rutile germanium dioxide in P4_2/mnm, point defect Zn_Ge, charge 0, spin 1, about Cs symmetry
functional: PBEsol on HSE06 geometries
remark: another electronic state than HSE06's
net spin on all the Ge atoms: -0.04 electrons
net spin on all the O atoms: 1.89 electrons
net spin on all the Zn atoms: 0.16 electrons

germanium, S_Ge-Si_Ge pair, at the measured lattice, charge +1, spin 1/2, about Cs symmetry
functional: DD-PBE0 on HSE06 geometries
net spin on all the Ge atoms: 0.88 electrons
net spin on all the S atoms: 0.10 electrons
net spin on all the Si atoms: 0.02 electrons